DFT results

rutile MgF2 in P42/mnm, Pb on Mg's site by DD-RSH-CAM (remark: spin-orbit coupling matters here, and is left out; a charge may not be stable; the host's gap may be too wide) -> charge-state transition level (+1/+2) referenced to the VBM 5.85 eV, charge-state transition level (+1/+2) under the CBM 8.37 eV, charge-state transition level (0/+1) referenced to the VBM 6.02 eV, charge-state transition level (0/+1) under the CBM 8.19 eV